{"formula": "GaAl2As3", "sg": "Imm2", "case": "at 3 GPa", "xc": "DFT (PBEsol)", "calculated Eg (direct) [eV]": 1.624}
{"formula": "TiClI3", "sg": "P63mc", "case": "at 1.5 GPa", "xc": "HSE06+D3", "remark": "without LO-TO splitting", "top zone-centre optical mode [cm-1]": 473}
{"formula": "rock-salt MgSe", "sg": "Fm-3m", "case": "at 3 GPa", "lab value": "MgSe (zinc blende, F-43m) at ambient pressure: band gap = 4.05 eV (300 K)", "xc": "hybrid DFT (HSE06)", "calculated bandgap energy [eV]": 2.74}
{"formula": "As4O7", "sg": "P-1", "xc": "DFT (PBEsol)", "incompressibility [GPa]": 36}